crystal, case, functional, remark, ΔEr for forming the adsorbed products from the non-interacting reactants [eV]
monoclinic HfO2(-111) hydroxylated to 2.3 OH/nm² at terminal sites and 2.3 OH/nm² at bridging sites, "reaction Ru(tmm)(CO)3 → RuC7H6O3* (in which the surface's O-H bond parts; Ru(tmm)(CO)3 = tricarbonyl(trimethylenemethane)ruthenium) at a full inhibitor layer of (dimethylamino)trimethylsilane (bound by SiMe3(NMe2) + H* → SiC3H9* + C2H7N; 3.1 per nm²), lateral cell area: 1.31 nm²", optB88-vdW//r²SCAN+rVV10, not checked against measurements; other bonds change too, 2.81